Computed values

* alpha-Al2O3 in R-3c, C on Al's site, charge -1, no free-carrier scattering, averaged over directions: PBEsol (partly with r2SCAN force constants) + T-matrix and Boltzmann transport (remark: the same calculation in r2SCAN missed its lab check on dopants that give free carriers; the defect's scattering is probably a little low) defect concentration at which κ_latt(300 K) is 10% below its defect-free value 3.1e+19 cm^-3, defect concentration at which κ_latt(300 K) is 50% below its defect-free value 5.2e+20 cm^-3
* zinc-blende GeSi in F-43m, Co on Ge's site, ordered model, neutral, 1 unpaired electron: PBEsol (partly with r2SCAN force constants) + T-matrix and Boltzmann transport (remark: the same calculation in r2SCAN missed its lab check; leaves out scattering by the defect's spin or reorientation; rough, as its electronic state depends on the k-points; the real, disordered material conducts heat much less well) defect concentration at which κ_latt(300 K) is 10% below its defect-free value 7.9e+17 cm^-3, defect concentration at which κ_latt(300 K) is 50% below its defect-free value 2.4e+19 cm^-3
* cubic ZnSe, P incorporated on the Zn sublattice, charge state +1, free-carrier scattering neglected: r2SCAN + T-matrix and Boltzmann transport (remark: this method missed its lab check on dopants that give free carriers; the defect's scattering is probably a little low) defect concentration at which κ_latt(300 K) is 10% below its defect-free value 3e+18 cm^-3, defect concentration at which κ_latt(300 K) is 50% below its defect-free value 7.6e+19 cm^-3
* bixbyite In2O3, B incorporated on the In sublattice, boron relaxed away from the ideal C2 indium position, +2 charged defect, scattering by free carriers omitted: PBEsol (partly with r2SCAN force constants) + T-matrix and Boltzmann transport (remark: the same calculation in r2SCAN missed its lab check on dopants that give free carriers; the defect's scattering is probably a little low) defect concentration at which κ_latt(300 K) is 10% below its defect-free value 2.2e+19 cm^-3, defect concentration at which κ_latt(300 K) is 50% below its defect-free value 4.1e+20 cm^-3
* C in Fd-3m, Te on C's site, charge +1, 1 unpaired electron, no free-carrier scattering: PBEsol (partly with r2SCAN force constants) + T-matrix and Boltzmann transport (remark: the same calculation in r2SCAN missed its lab check on dopants that give free carriers; leaves out scattering by the defect's spin or reorientation; from a small supercell, whose images affect the defect strongly) defect concentration at which κ_latt(300 K) is 10% below its defect-free value 7e+17 cm^-3, defect concentration at which κ_latt(300 K) is 50% below its defect-free value 1.1e+19 cm^-3
* wurtzite GaN, Zn at an interstitial site, neutral charge state, isotropic average: r2SCAN + T-matrix and Boltzmann transport (remark: this method missed its lab check) defect concentration at which κ_latt(300 K) is 10% below its defect-free value 4.2e+18 cm^-3, defect concentration at which κ_latt(300 K) is 50% below its defect-free value 6.1e+19 cm^-3
* ZnInGaO4 in R3m, Ir on In's site, ordered model, neutral, averaged over directions: PBEsol (partly with r2SCAN force constants) + T-matrix and Boltzmann transport (remark: the same calculation in r2SCAN missed its lab check; the real, disordered material conducts heat much less well) defect concentration at which κ_latt(300 K) is 10% below its defect-free value 2e+20 cm^-3
* 3C-SiC in F-43m, Sn on C's site, charge +2, 2 unpaired electrons, no free-carrier scattering: HSE06 (partly with r2SCAN force constants) + T-matrix and Boltzmann transport (remark: the same calculation in r2SCAN missed its lab check on dopants that give free carriers; the defect's scattering is probably a little low; leaves out scattering by the defect's spin or reorientation; may not be converged in the phonon mesh; rough, as its electronic state depends on the k-points) defect concentration at which κ_latt(300 K) is 10% below its defect-free value 1.4e+18 cm^-3, defect concentration at which κ_latt(300 K) is 50% below its defect-free value 2.5e+19 cm^-3
* beta-Si3N4, Al incorporated on the Si sublattice, neutral defect, S = 1/2, directionally averaged: HSE06 (partly with r2SCAN force constants) + T-matrix and Boltzmann transport (remark: the same calculation in r2SCAN missed its lab check; leaves out scattering by the defect's spin or reorientation; this method makes the pure crystal's conductivity far too high; a defect's relative effect may be much too large) defect concentration at which κ_latt(300 K) is 10% below its defect-free value 1.1e+19 cm^-3, defect concentration at which κ_latt(300 K) is 50% below its defect-free value 1.7e+20 cm^-3
* zinc-blende GaSb in F-43m, Mn incorporated on the Ga sublattice, q = -1, 5 unpaired spins, without phonon-carrier scattering: PBEsol (partly with r2SCAN force constants) + T-matrix and Boltzmann transport (remark: the same calculation in r2SCAN missed its lab check on dopants that give free carriers; the defect's scattering is probably a little low; leaves out scattering by the defect's spin or reorientation; the host's gap nearly or wholly closes in this functional) defect concentration at which κ_latt(300 K) is 10% below its defect-free value 8.6e+18 cm^-3, defect concentration at which κ_latt(300 K) is 50% below its defect-free value 1.6e+20 cm^-3
* MgO in Fm-3m, V on Mg's site, charge +1, 2 unpaired electrons, no free-carrier scattering: PBEsol (partly with r2SCAN force constants) + T-matrix and Boltzmann transport (remark: the same calculation in r2SCAN missed its lab check on dopants that give free carriers; the defect's scattering is probably a little low; leaves out scattering by the defect's spin or reorientation; sensitive to a small gap between the defect's levels) defect concentration at which κ_latt(300 K) is 10% below its defect-free value 7.7e+19 cm^-3
* diamond cubic Si in Fd-3m, interstitial Ta, charge +2, 3 unpaired electrons, no free-carrier scattering: PBEsol (partly with r2SCAN force constants) + T-matrix and Boltzmann transport (remark: the same calculation in r2SCAN missed its lab check on dopants that give free carriers; leaves out scattering by the defect's spin or reorientation) defect concentration at which κ_latt(300 K) is 10% below its defect-free value 1.8e+18 cm^-3, defect concentration at which κ_latt(300 K) is 50% below its defect-free value 3.2e+19 cm^-3
* cubic BAs in F-43m, interstitial Fe, charge +1, 3 unpaired electrons, no free-carrier scattering: HSE06 (partly with r2SCAN force constants) + T-matrix and Boltzmann transport (remark: the same calculation in r2SCAN missed its lab check on dopants that give free carriers; leaves out scattering by the defect's spin or reorientation; rough, as its electronic state depends on the k-points) defect concentration at which κ_latt(300 K) is 10% below its defect-free value 3.3e+17 cm^-3, defect concentration at which κ_latt(300 K) is 50% below its defect-free value 3.5e+18 cm^-3
* zinc-blende BP in F-43m, Al at an interstitial site, +2 charge state with 1 unpaired e⁻, excluding scattering by free carriers: r2SCAN + T-matrix and Boltzmann transport (remark: this method missed its lab check on dopants that give free carriers; leaves out scattering by the defect's spin or reorientation; the force constants are rough; sensitive to a small gap between the defect's levels) defect concentration at which κ_latt(300 K) is 10% below its defect-free value 5.2e+18 cm^-3, defect concentration at which κ_latt(300 K) is 50% below its defect-free value 8.1e+19 cm^-3
* wurtzite ZnO in P6_3mc, Pt incorporated on the Zn sublattice, -1 charge state with 1 unpaired electron, Pt relaxed away from the lattice site, without free-carrier scattering, orientationally averaged: HSE06 (partly with r2SCAN force constants) + T-matrix and Boltzmann transport (remark: the same calculation in r2SCAN missed its lab check on dopants that give free carriers; the defect's scattering is probably a little low; leaves out scattering by the defect's spin or reorientation) defect concentration at which κ_latt(300 K) is 10% below its defect-free value 4.2e+18 cm^-3, defect concentration at which κ_latt(300 K) is 50% below its defect-free value 6.7e+19 cm^-3
* cubic GaP, Ru incorporated on the Ga sublattice, charge state +1, free-carrier scattering neglected: r2SCAN + T-matrix and Boltzmann transport (remark: this method missed its lab check on dopants that give free carriers; the defect's scattering is probably a little low) defect concentration at which κ_latt(300 K) is 10% below its defect-free value 3.5e+19 cm^-3, defect concentration at which κ_latt(300 K) is 50% below its defect-free value 4.9e+20 cm^-3